Calculated properties

- Ba4Zn3AgPb4 [Imm2]: DFT-PBEsol mean distance from Ag to its 3 nearest neighbours 2.802 Å